{"compound": "monoclinic ZrO2", "space_group": "P21/c", "system": "substitutional Pd on the Zr site, charge -1, spin 1/2, about C1 symmetry, nucleus: Zr with 7 O at 2.00 to 2.32 Å, 3.94 Å from the atom with the most spin", "method": "r2SCAN on HSE06 geometries", "remark": "hardly checked against measurements for such a metal; the isotropic part lacks core polarization; in a test radical the isotropic part was over 25% off the all-electron value", "anisotropic component (A∥ − A_iso)/2 of the ⁹¹Zr hyperfine tensor [MHz]": -1.39}